Calculated properties

MACE-MPA-0 (machine-learned potential) run on Ga₅ScN₆ (space group #146), on the lattice of Ga5AlN6 finished: lowest optical phonon at the zone centre (negative if imaginary) = 131.2 cm⁻¹
LDA run on SrZrN₂ (space group #166), -0.8% biaxial strain in the (0001) plane finished: lowest optical phonon at the zone centre (negative if imaginary) = 114.5 cm⁻¹
PET-OMat-S (machine-learned potential) run on Mn₂PtPd₅ (space group #123) finished: lowest optical phonon at the zone centre (negative if imaginary) = 96.46 cm⁻¹
CHGNet 0.3.0 (machine-learned potential) run on La₂RuAlO₆ (space group #123) finished: lowest optical phonon at the zone centre (negative if imaginary) = -251.8 cm⁻¹
GFN1-xTB (tight binding) run on cubic AlP, +2.4% uniaxial strain along [110] finished: lowest optical phonon at the zone centre (negative if imaginary) = 352.8 cm⁻¹
Stillinger-Weber (force field) run on CdZn₆Se₂Te₅ (space group #160) finished: lowest optical phonon at the zone centre (negative if imaginary) = 26.67 cm⁻¹
PBEsol run on LiCuCl₂ (space group #31) finished: lowest optical phonon at the zone centre (negative if imaginary) = 40.57 cm⁻¹, mean electronic relative permittivity = 3.586
r²SCAN run on hcp Hf (space group #194), -1.5% biaxial strain in the (10-10) plane finished: lowest optical phonon at the zone centre (negative if imaginary) = 88.39 cm⁻¹